Relaxed structures from a DFT study of these cases:
- an O vacancy with added H near the interface of SiO2 on the polar faces of GaN
- an O vacancy near the interface of SiO2 on the polar faces of GaN

They can include metastable forms and reference structures, such as a clean host or a free molecule. Learned potentials proposed many of the starting structures, and made any amorphous part.

A periodic cell (Ga79H7N75O72Si33, charge +1), relaxed in r2SCAN:
266
Lattice="11.4786 0 0 -0.4415 11.4701 0 0.483 -0.349 25.1699" pbc="T T T"
N 2.329 8.839 0.394
N 8.505 7.095 0.464
N 5.551 8.043 0.63
N 4.58 11.122 0.589
N 9.422 4.148 0.728
N 6.281 4.872 0.709
N 3.27 5.782 0.66
N 0.158 6.459 0.712
N 1.888 0.463 0.806
N 1.04 3.468 0.825
N 10.724 9.543 0.794
N 7.744 10.342 0.849
N 10.319 1.167 0.862
N 7.21 1.915 0.883
N 4.124 2.721 0.94
Ga 10.294 7.707 1.236
Ga 4.111 9.326 1.153
Ga 5.045 6.244 1.307
Ga 1.908 7.075 1.265
Ga 1.052 10.084 1.29
Ga 6.754 0.101 1.381
Ga 3.706 0.883 1.354
Ga 2.795 4.022 1.398
Ga 11.172 4.731 1.391
Ga 8.05 5.384 1.351
Ga 7.316 8.513 1.362
Ga 0.571 1.702 1.472
Ga 8.991 2.39 1.454
Ga 5.889 3.171 1.509
Ga 9.482 10.874 1.483
N 1.92 7.042 3.232
N 10.271 7.758 3.222
N 4.121 9.299 3.168
N 1.042 10.062 3.248
N 6.767 0.108 3.33
N 3.689 0.883 3.315
N 2.789 3.982 3.331
N 11.167 4.713 3.325
N 8.079 5.472 3.281
N 5.018 6.257 3.255
N 7.239 8.517 3.286
N 0.596 1.673 3.39
N 8.969 2.419 3.386
N 5.885 3.186 3.414
N 9.443 10.835 3.399
Ga 3.246 5.771 3.926
Ga 0.145 6.516 3.907
Ga 5.44 8.043 3.905
Ga 2.376 8.813 3.91
Ga 10.766 9.527 3.936
Ga 4.556 11.063 3.942
Ga 1.921 0.368 3.954
Ga 10.312 1.155 4.028
Ga 7.201 1.889 4.009
Ga 4.096 2.676 3.988
Ga 1.03 3.464 3.988
Ga 9.403 4.214 3.984
Ga 6.319 4.99 3.982
Ga 8.544 7.244 3.961
Ga 7.661 10.312 3.971
N 1.906 0.37 5.901
N 7.187 1.905 5.936
N 4.091 2.684 5.931
N 1.017 3.45 5.913
N 9.389 4.229 5.917
N 6.317 4.993 5.917
N 3.25 5.755 5.869
N 0.145 6.51 5.868
N 8.527 7.26 5.904
N 5.445 8.04 5.872
N 2.369 8.82 5.868
N 10.765 9.543 5.884
N 7.653 10.313 5.916
N 4.559 11.077 5.9
N 10.303 1.151 5.963
Ga 3.664 0.881 6.543
Ga 8.953 2.435 6.544
Ga 2.768 3.988 6.549
Ga 11.168 4.719 6.534
Ga 1.927 7.029 6.495
Ga 10.292 7.779 6.542
Ga 9.433 10.805 6.546
Ga 6.767 0.115 6.563
Ga 0.612 1.662 6.567
Ga 5.869 3.205 6.554
Ga 8.067 5.493 6.598
Ga 4.999 6.265 6.569
Ga 7.204 8.536 6.567
Ga 4.129 9.299 6.561
Ga 1.033 10.069 6.567
N 1.941 7.033 8.42
N 6.775 0.124 8.514
N 3.653 0.889 8.49
N 0.619 1.657 8.518
N 8.932 2.439 8.464
N 5.854 3.217 8.494
N 2.73 4 8.485
N 11.153 4.702 8.472
N 5.001 6.262 8.525
N 10.277 7.784 8.487
N 7.209 8.544 8.526
N 4.139 9.302 8.529
N 1.028 10.079 8.54
N 9.447 10.797 8.489
N 8.043 5.493 8.554
Ga 10.28 1.159 9.019
Ga 0.173 6.508 9.004
Ga 7.172 1.934 9.13
Ga 4.059 2.715 9.057
Ga 9.384 4.206 9.136
Ga 2.349 8.782 9.136
Ga 4.554 11.118 9.119
Ga 1.92 0.384 9.225
Ga 0.988 3.449 9.189
Ga 6.271 4.972 9.241
Ga 3.226 5.762 9.174
Ga 8.523 7.271 9.197
Ga 5.471 8.016 9.204
Ga 10.759 9.53 9.208
Ga 7.685 10.328 9.166
N 10.24 1.174 10.894
N 3.991 2.748 10.938
N 0.231 6.51 10.869
N 7.128 1.946 11.074
N 9.361 4.196 11.074
N 3.232 5.757 11.093
N 2.383 8.788 11.083
N 7.747 10.357 11.111
N 4.539 11.142 11.095
N 0.906 3.422 11.21
N 8.516 7.26 11.169
N 5.491 8.042 11.219
N 10.795 9.476 11.239
N 1.934 0.396 11.279
N 6.216 4.948 11.252
Ga 4.136 9.334 11.482
Ga 11.11 4.836 11.616
Ga 6.804 0.149 11.695
Ga 3.754 1.038 11.738
Ga 0.439 1.564 11.705
Ga 8.924 2.404 11.667
Ga 5.722 3.109 11.722
Ga 10.354 7.585 11.674
Ga 9.543 10.896 11.684
Ga 2.727 3.991 11.788
Ga 8.018 5.442 11.768
Ga 1.902 6.99 11.786
Ga 7.277 8.606 11.884
Ga 1.099 10.022 11.906
Ga 4.913 6.264 11.963
O 10.62 6.046 13.063
O 10.944 0.309 13.193
O 4.879 2.032 13.197
H 2.753 3.935 13.311
H 1.692 6.923 13.293
O 8.915 1.968 13.426
O 6.184 11.277 13.429
O 8.162 5.326 13.561
O 7.408 8.919 13.678
O 1.445 9.744 13.651
O 4.769 6.42 13.784
Si 9.586 5.583 14.248
Si 9.802 0.91 14.256
Si 7.057 10.335 14.397
Si 4.941 2.414 14.803
O 8.473 11.108 14.755
O 6.026 3.64 14.871
O 10.108 4.237 14.949
Si 2.35 9.502 14.946
O 3.527 10.635 14.934
O 3.1 8.071 14.971
Si 3.898 6.673 15.125
O 3.484 2.885 15.32
O 2.803 5.464 15.297
O 9.606 6.816 15.3
O 10.551 1.668 15.472
O 5.425 1.187 15.727
O 0.952 3.49 15.651
O 6.075 10.214 15.696
Si 10.865 3.197 15.923
Si 2.466 4.004 15.903
O 7.34 5.836 16.045
Si 4.719 11.067 15.953
Si 6.743 4.31 16.166
O 1.476 9.65 16.288
Si 8.487 6.941 16.448
O 4.754 6.767 16.543
O 7.873 3.29 16.7
O 8.14 8.517 16.659
O 10.42 9.915 16.836
O 5.59 4.426 17.308
O 10.325 3.354 17.464
O 2.585 4.097 17.49
Si 0.415 9.62 17.474
Si 8.953 9.663 17.482
O 4.205 10.798 17.465
O 8.015 10.967 17.682
Si 5.221 5.914 17.862
O 9.069 6.486 17.892
Si 8.794 3.202 18.038
O 0.43 8.16 18.206
O 0.814 10.784 18.55
O 6.548 6.407 18.714
O 8.545 1.819 18.82
Si 2.668 4.866 18.887
O 3.998 5.801 18.913
Si 4.812 -0.157 18.988
Si 7.936 0.334 18.983
O 9.326 9.22 19.011
O 6.345 0.328 19.149
O 8.329 4.355 19.094
O 1.37 5.804 19.146
Si 8.087 5.96 19.071
O 3.893 1.164 19.224
Si 0.912 7.314 19.5
O 2.777 3.659 19.94
O 3.97 10.076 19.991
Si 1.118 -0.154 20.078
O 2.212 8.061 20.102
Si 3.043 2.105 20.244
O 1.577 1.383 20.309
O 8.066 11.096 20.337
Si 9.348 10.122 20.364
O 8.553 6.592 20.489
O 10.623 11.098 20.537
O 11.173 7.217 20.597
Si 2.802 9.353 20.866
O 1.615 10.435 21.053
Si 9.719 7.403 21.271
O 9.339 8.963 21.489
O 3.931 2.224 21.596
O 5.328 0.093 22.338
O 3.168 8.815 22.367
Si 4.783 1.54 22.754
O 9.707 6.822 22.819
O 4.967 4.818 23.36
O 5.967 2.398 23.5
O 11.094 4.588 23.54
O 1.075 7.651 23.522
O 5.377 8.873 23.461
O 9.719 2.238 23.625
O 2.312 4.948 23.562
O 7.008 6.473 23.568
O 1.054 1.131 23.685
O 8.509 4.633 23.729
Si 2.281 8.682 23.731
O 7.677 -0.271 23.83
H 3.834 6.969 23.771
O 1.704 10.204 23.827
O 9.803 10.587 23.769
Ga 5.482 10.682 23.772
O 3.647 1.116 23.902
Ga 0.804 5.894 23.93
Si 8.627 6.357 23.903
O 7.928 8.616 23.875
Ga 6.494 4.118 23.976
Si 3.719 5.518 24.031
Ga 10.794 0.831 24.065
Si 9.897 3.738 24.119
Si 6.439 7.916 24.095
Si 2.296 0.288 24.218
Si 8.347 10.15 24.251
H 11.147 9.292 24.946
H 7.673 1.534 25.028
H 1.526 3.095 24.97
H 4.676 2.368 25.095

A periodic cell (Ga79H7N75O72Si33, charge +1), relaxed in r2SCAN:
266
Lattice="11.4786 0 0 -0.4415 11.4701 0 0.483 -0.349 25.1699" pbc="T T T"
N 8.527 7.242 0.521
N 2.248 8.888 0.461
N 4.572 11.073 0.539
N 5.418 7.942 0.599
N 9.355 4.188 0.669
N 6.233 4.933 0.696
N 3.182 5.797 0.724
N 0.105 6.484 0.69
N 1.869 0.487 0.845
N 7.174 1.931 0.838
N 0.989 3.485 0.83
N 10.705 9.587 0.839
N 7.713 10.367 0.824
N 10.306 1.197 0.9
N 4.098 2.75 0.941
Ga 4.059 9.318 1.172
Ga 6.727 0.114 1.34
Ga 3.711 0.889 1.314
Ga 8.024 5.458 1.26
Ga 1.813 7.116 1.328
Ga 10.283 7.762 1.294
Ga 7.202 8.556 1.311
Ga 8.958 2.434 1.422
Ga 2.734 4.011 1.421
Ga 11.099 4.748 1.353
Ga 4.976 6.21 1.401
Ga 1.012 10.133 1.353
Ga 0.548 1.725 1.508
Ga 5.876 3.21 1.474
Ga 9.443 10.903 1.503
N 8.046 5.508 3.232
N 4.085 9.307 3.178
N 6.735 0.129 3.3
N 3.673 0.898 3.295
N 2.752 3.993 3.346
N 11.129 4.735 3.305
N 4.97 6.259 3.312
N 1.873 7.06 3.271
N 10.249 7.788 3.258
N 7.174 8.541 3.251
N 1.011 10.089 3.296
N 0.57 1.691 3.418
N 8.935 2.445 3.366
N 5.863 3.208 3.387
N 9.404 10.854 3.415
Ga 0.098 6.524 3.932
Ga 8.496 7.272 3.935
Ga 5.403 8.057 3.923
Ga 2.342 8.834 3.937
Ga 4.532 11.081 3.933
Ga 1.908 0.397 3.968
Ga 10.274 1.181 4.026
Ga 7.173 1.907 3.988
Ga 4.079 2.689 3.976
Ga 0.986 3.487 3.996
Ga 9.36 4.244 3.957
Ga 6.308 5 3.979
Ga 3.198 5.776 3.958
Ga 10.732 9.557 3.965
Ga 7.617 10.328 3.958
N 1.889 0.389 5.912
N 7.161 1.917 5.921
N 4.071 2.697 5.925
N 0.988 3.468 5.92
N 9.36 4.247 5.901
N 6.297 5.003 5.915
N 3.22 5.765 5.891
N 0.115 6.522 5.885
N 8.495 7.28 5.889
N 5.417 8.051 5.883
N 2.344 8.832 5.888
N 10.738 9.562 5.905
N 7.622 10.325 5.908
N 4.536 11.089 5.895
N 10.275 1.168 5.963
Ga 3.648 0.897 6.547
Ga 8.925 2.454 6.535
Ga 11.136 4.73 6.538
Ga 1.898 7.041 6.509
Ga 10.259 7.794 6.544
Ga 9.401 10.824 6.546
Ga 6.743 0.13 6.559
Ga 0.586 1.677 6.566
Ga 5.848 3.216 6.551
Ga 2.743 3.993 6.556
Ga 8.045 5.511 6.592
Ga 4.977 6.273 6.572
Ga 7.179 8.55 6.569
Ga 4.107 9.315 6.57
Ga 1.009 10.087 6.577
N 1.924 7.04 8.429
N 6.757 0.135 8.512
N 3.64 0.899 8.495
N 0.6 1.666 8.517
N 8.913 2.451 8.458
N 5.838 3.224 8.493
N 2.714 4.005 8.492
N 11.134 4.71 8.475
N 4.985 6.269 8.53
N 10.256 7.793 8.489
N 7.192 8.553 8.528
N 4.124 9.312 8.536
N 1.011 10.089 8.547
N 9.426 10.808 8.49
N 8.027 5.505 8.55
Ga 10.261 1.171 9.016
Ga 0.154 6.516 9.005
Ga 7.158 1.943 9.131
Ga 4.045 2.724 9.066
Ga 9.365 4.215 9.135
Ga 2.332 8.791 9.137
Ga 4.54 11.128 9.125
Ga 1.904 0.395 9.225
Ga 0.971 3.455 9.19
Ga 6.259 4.979 9.241
Ga 3.21 5.768 9.179
Ga 8.505 7.279 9.202
Ga 5.455 8.024 9.207
Ga 10.741 9.54 9.207
Ga 7.667 10.338 9.167
N 10.229 1.179 10.891
N 3.985 2.753 10.948
N 0.223 6.516 10.868
N 7.122 1.949 11.076
N 9.352 4.2 11.071
N 3.225 5.759 11.1
N 2.373 8.79 11.079
N 7.735 10.361 11.112
N 4.532 11.145 11.104
N 0.898 3.425 11.21
N 8.506 7.263 11.175
N 5.482 8.046 11.224
N 10.787 9.481 11.242
N 1.926 0.402 11.278
N 6.214 4.95 11.251
Ga 4.123 9.336 11.484
Ga 11.103 4.838 11.609
Ga 6.796 0.154 11.704
Ga 3.747 1.042 11.741
Ga 0.43 1.566 11.705
Ga 8.918 2.409 11.669
Ga 5.719 3.113 11.727
Ga 10.347 7.589 11.673
Ga 9.533 10.901 11.679
Ga 2.716 3.994 11.795
Ga 8.014 5.444 11.776
Ga 1.894 6.995 11.787
Ga 7.269 8.612 11.887
Ga 1.095 10.027 11.902
Ga 4.912 6.262 11.962
O 10.63 6.038 13.059
O 10.956 0.314 13.183
O 4.895 2.031 13.204
H 2.733 3.933 13.319
H 1.693 6.931 13.297
O 6.641 -0.177 13.442
O 8.934 1.979 13.431
O 8.18 5.309 13.566
O 1.51 9.749 13.633
O 7.417 8.931 13.678
O 4.817 6.379 13.787
Si 9.605 5.571 14.249
Si 9.823 0.918 14.255
Si 7.075 10.346 14.402
Si 4.972 2.403 14.811
O 8.495 11.115 14.756
O 6.073 3.614 14.887
O 3.182 8.069 14.946
Si 2.398 9.483 14.934
O 10.137 4.233 14.961
O 3.551 10.636 14.969
Si 3.959 6.661 15.129
O 3.517 2.89 15.318
O 2.844 5.474 15.318
O 9.637 6.812 15.292
O 10.594 1.669 15.461
O 0.991 3.503 15.674
O 6.105 10.218 15.71
O 5.441 1.182 15.752
Si 10.904 3.194 15.928
Si 2.509 4.008 15.914
Si 4.746 11.062 15.983
O 7.404 5.79 16.062
Si 6.8 4.267 16.184
O 1.498 9.577 16.26
O 4.825 6.752 16.544
Si 8.534 6.914 16.457
O 7.919 3.236 16.721
O 8.155 8.483 16.66
O 10.45 9.859 16.833
O 5.654 4.406 17.329
O 10.373 3.333 17.472
O 2.661 4.086 17.501
Si 0.454 9.584 17.457
Si 8.977 9.627 17.477
O 4.245 10.781 17.502
O 8.056 10.943 17.686
Si 5.31 5.906 17.865
O 9.145 6.465 17.891
Si 8.849 3.167 18.056
O 0.509 8.156 18.244
O 0.868 10.772 18.494
O 6.636 6.397 18.722
O 8.617 1.784 18.847
Si 2.766 4.865 18.889
O 4.095 5.799 18.925
Si 4.858 -0.142 19.014
Si 7.985 0.306 18.996
O 9.342 9.163 18.997
O 8.391 4.332 19.099
O 1.488 5.82 19.144
Si 8.177 5.941 19.083
O 6.391 0.341 19.155
O 3.937 1.181 19.224
Si 1.018 7.314 19.526
Si 1.126 -0.141 20.005
O 2.869 3.669 19.955
O 4.019 10.126 20.067
O 1.54 1.414 20.165
Si 3.022 2.09 20.212
O 2.284 8.087 20.179
Si 9.389 10.077 20.339
O 8.085 11.025 20.34
O 10.634 11.096 20.445
O 8.664 6.561 20.501
O 11.289 7.148 20.613
Si 2.825 9.417 20.918
O 1.626 10.496 21.027
Si 9.842 7.359 21.276
O 9.487 8.929 21.463
O 3.745 2.089 21.649
O 5.492 0.24 22.428
O 3.171 8.955 22.463
Si 4.719 1.589 22.8
O 9.871 6.803 22.847
O 5.553 8.688 23.345
O 5.576 2.836 23.449
O 8.38 4.307 23.518
O 11.087 4.509 23.522
O 2.345 4.995 23.507
O 1.042 7.651 23.499
O 9.76 2.168 23.616
O 5.13 5.788 23.628
O 7.288 6.516 23.593
O 1.128 1.219 23.712
Ga 5.54 10.527 23.701
Si 2.208 8.709 23.781
O 8.323 8.654 23.8
O 9.903 10.661 23.804
O 7.266 11.112 23.751
Ga 6.621 4.297 23.926
Ga 0.712 5.883 23.883
O 1.574 10.211 23.873
O 3.694 1.012 23.973
Si 9.789 3.713 24.013
Si 8.753 7.128 23.957
H 3.417 7.182 23.99
Si 5.93 7.318 24.016
Ga 10.881 0.882 24.101
Si 3.567 5.729 24.173
Si 8.447 10.182 24.234
Si 2.287 0.284 24.261
H 7.682 1.563 24.983
H 1.474 3.067 24.977
H 11.144 9.35 24.991
H 4.653 2.462 25.096

A periodic cell (Ga79H7N75O72Si33, net moment 1 μB), relaxed in r2SCAN:
266
Lattice="11.4786 0 0 -0.4415 11.4701 0 0.483 -0.349 25.1699" pbc="T T T"
N 2.297 8.861 0.364
N 8.465 7.25 0.493
N 4.599 11.12 0.622
N 9.405 4.218 0.671
N 6.267 4.909 0.711
N 3.256 5.798 0.696
N 0.13 6.521 0.693
N 5.422 8.039 0.691
N 1.903 0.499 0.815
N 1.031 3.506 0.816
N 10.72 9.607 0.806
N 7.731 10.385 0.817
N 10.323 1.217 0.877
N 7.212 1.944 0.868
N 4.139 2.752 0.95
Ga 4.066 9.354 1.241
Ga 11.141 4.775 1.349
Ga 8.034 5.462 1.257
Ga 1.882 7.08 1.268
Ga 10.267 7.774 1.259
Ga 7.214 8.581 1.335
Ga 1.033 10.131 1.319
Ga 6.782 0.143 1.411
Ga 3.721 0.924 1.372
Ga 8.992 2.467 1.424
Ga 2.788 4.036 1.403
Ga 5.025 6.208 1.417
Ga 0.57 1.742 1.492
Ga 5.905 3.217 1.514
Ga 9.462 10.925 1.49
N 8.07 5.517 3.236
N 1.906 7.069 3.232
N 10.259 7.799 3.23
N 4.093 9.333 3.207
N 6.761 0.141 3.34
N 3.687 0.912 3.321
N 2.778 4.004 3.335
N 11.159 4.747 3.297
N 5.002 6.272 3.324
N 7.198 8.56 3.269
N 1.033 10.094 3.257
N 0.592 1.701 3.399
N 8.961 2.46 3.366
N 5.883 3.212 3.419
N 9.425 10.869 3.4
Ga 0.126 6.543 3.91
Ga 8.515 7.28 3.942
Ga 5.425 8.069 3.937
Ga 2.35 8.833 3.939
Ga 10.749 9.563 3.95
Ga 1.918 0.4 3.972
Ga 10.297 1.194 4.027
Ga 7.203 1.925 4.016
Ga 4.095 2.708 4.002
Ga 1.013 3.499 3.992
Ga 9.388 4.261 3.962
Ga 6.335 5.011 3.996
Ga 3.221 5.788 3.956
Ga 7.648 10.334 3.986
Ga 4.55 11.099 3.969
N 1.902 0.391 5.908
N 7.183 1.926 5.937
N 4.086 2.704 5.938
N 1.007 3.473 5.914
N 9.38 4.255 5.902
N 6.315 5.012 5.926
N 3.235 5.773 5.886
N 0.134 6.533 5.866
N 8.512 7.286 5.891
N 5.434 8.06 5.883
N 2.355 8.838 5.878
N 10.757 9.568 5.888
N 7.644 10.332 5.92
N 4.552 11.099 5.908
N 10.295 1.175 5.959
Ga 8.948 2.462 6.548
Ga 11.157 4.741 6.539
Ga 1.914 7.049 6.518
Ga 10.278 7.8 6.545
Ga 6.76 0.136 6.58
Ga 3.66 0.9 6.567
Ga 0.604 1.683 6.575
Ga 5.865 3.225 6.569
Ga 2.759 4.003 6.566
Ga 8.064 5.518 6.604
Ga 4.992 6.284 6.586
Ga 7.192 8.555 6.586
Ga 4.119 9.318 6.581
Ga 1.026 10.088 6.588
Ga 9.424 10.829 6.555
N 1.937 7.047 8.431
N 6.768 0.135 8.517
N 3.652 0.894 8.501
N 0.612 1.668 8.52
N 8.928 2.453 8.465
N 5.85 3.228 8.503
N 2.725 4.006 8.494
N 11.148 4.715 8.473
N 4.994 6.276 8.531
N 10.269 7.796 8.486
N 7.199 8.555 8.531
N 4.135 9.31 8.516
N 1.029 10.088 8.545
N 9.445 10.811 8.491
N 8.04 5.506 8.556
Ga 10.274 1.171 9.028
Ga 0.171 6.524 9.014
Ga 7.166 1.941 9.141
Ga 4.056 2.718 9.073
Ga 9.379 4.219 9.144
Ga 1.917 0.388 9.236
Ga 0.984 3.458 9.197
Ga 3.223 5.773 9.185
Ga 8.512 7.286 9.208
Ga 2.369 8.799 9.181
Ga 10.762 9.541 9.215
Ga 7.678 10.338 9.17
Ga 4.547 11.099 9.163
Ga 6.263 4.989 9.253
Ga 5.446 8.042 9.253
N 10.237 1.176 10.902
N 0.225 6.509 10.877
N 3.987 2.749 10.952
N 7.136 1.951 11.081
N 9.362 4.196 11.077
N 3.233 5.754 11.101
N 2.389 8.788 11.086
N 7.743 10.359 11.108
N 4.545 11.135 11.092
N 0.905 3.421 11.211
N 8.523 7.258 11.18
N 5.495 8.032 11.21
N 10.794 9.483 11.239
N 1.931 0.392 11.285
N 6.218 4.944 11.259
Ga 11.112 4.835 11.618
Ga 6.78 0.142 11.683
Ga 3.769 1.014 11.721
Ga 0.443 1.558 11.705
Ga 8.923 2.404 11.68
Ga 5.723 3.106 11.726
Ga 10.357 7.596 11.667
Ga 9.537 10.892 11.685
Ga 2.727 3.996 11.796
Ga 8.018 5.442 11.773
Ga 1.912 7.014 11.782
Ga 7.251 8.604 11.868
Ga 4.13 9.334 11.879
Ga 1.122 10 11.91
Ga 4.92 6.288 11.958
O 10.642 6.008 13.083
O 10.946 0.303 13.199
O 4.884 2.022 13.205
H 2.723 3.933 13.321
H 1.694 6.888 13.288
O 6.705 -0.094 13.447
O 8.958 2 13.45
O 8.176 5.291 13.567
O 7.43 8.956 13.658
O 1.387 9.713 13.683
O 4.773 6.356 13.8
Si 9.819 0.912 14.266
Si 9.597 5.558 14.254
Si 7.079 10.364 14.383
Si 4.945 2.378 14.806
O 8.496 11.116 14.796
O 6.039 3.597 14.894
Si 2.343 9.458 14.938
O 10.1 4.237 15.019
O 3.108 8.036 14.995
O 3.487 10.623 14.983
Si 3.908 6.641 15.132
O 3.485 2.856 15.316
O 2.808 5.441 15.345
O 9.599 6.809 15.291
O 10.574 1.654 15.493
O 0.955 3.482 15.695
O 6.079 10.201 15.668
O 5.402 1.156 15.758
Si 2.48 3.97 15.918
Si 10.87 3.179 15.957
Si 4.717 11.029 15.954
O 7.346 5.798 16.055
Si 6.757 4.268 16.18
O 1.484 9.558 16.306
Si 8.489 6.91 16.445
O 4.765 6.734 16.56
O 7.885 3.25 16.726
O 8.135 8.484 16.671
O 10.439 9.862 16.868
O 5.61 4.388 17.329
O 10.333 3.304 17.506
O 2.634 4.014 17.51
Si 0.437 9.559 17.493
Si 8.957 9.625 17.488
O 4.256 10.707 17.482
O 8.027 10.935 17.704
Si 5.238 5.878 17.869
O 9.081 6.447 17.884
Si 8.798 3.163 18.066
O 0.458 8.121 18.277
O 0.867 10.736 18.552
O 6.56 6.382 18.724
O 8.528 1.784 18.856
Si 2.707 4.79 18.898
O 4.022 5.746 18.933
Si 4.835 -0.23 18.991
Si 7.951 0.287 19.014
O 9.323 9.171 19.014
O 8.338 4.328 19.113
O 1.397 5.72 19.141
Si 8.103 5.934 19.072
O 6.359 0.247 19.208
O 3.911 1.091 19.187
Si 0.936 7.218 19.531
O 2.817 3.586 19.961
O 3.962 10.012 20.023
Si 1.143 -0.216 20.079
Si 3.11 2.031 20.245
O 2.253 7.93 20.166
O 1.658 1.29 20.367
Si 9.382 10.08 20.358
O 8.089 11.04 20.361
O 8.571 6.59 20.474
O 10.634 11.095 20.489
O 11.213 7.086 20.636
Si 2.789 9.271 20.864
O 1.568 10.292 21.06
Si 9.753 7.342 21.284
O 9.465 8.927 21.475
O 4.059 2.127 21.551
O 3.197 8.739 22.424
O 5.245 -0.05 22.451
Si 4.846 1.481 22.78
O 9.662 6.777 22.832
H 4.568 8.783 22.82
O 2.506 5.675 23.45
O 5.429 8.808 23.391
O 6.08 2.266 23.485
O 4.931 4.549 23.453
O 11.159 4.62 23.541
O 0.883 7.853 23.538
O 9.826 2.269 23.575
O 8.409 4.437 23.606
O 6.982 6.539 23.637
O 7.739 -0.315 23.733
O 1.109 1.219 23.704
O 8.18 8.646 23.79
Si 2.175 8.752 23.779
O 1.802 10.315 23.763
O 9.887 10.661 23.782
O 3.672 1.222 23.929
Ga 6.628 4.036 23.917
Ga 0.759 6.034 23.904
Si 8.521 7.074 23.935
Ga 5.571 10.698 23.889
Si 9.848 3.807 24.018
Ga 10.851 0.902 24.083
Si 3.962 5.644 24.088
Si 2.34 0.377 24.239
Si 5.637 7.331 24.157
Si 8.436 10.164 24.222
H 7.661 1.574 25.012
H 1.495 3.078 24.965
H 11.137 9.348 24.958
H 4.679 2.416 25.105
